LiBeBr3 (P2_1/m, no. 11) by r²SCAN+rVV10 shifted to the HSE06 gap => index of refraction at 589 nm almost perpendicular to the ab-plane 1.82, index of refraction at 4° to the a-axis for a wavelength of 589 nm 1.84, RI at 589 nm (along b) 1.85
Cu4SiP8 (I4_1/a, no. 88) by r²SCAN => 16 component of the elastic stiffness tensor in Voigt notation -5.4 GPa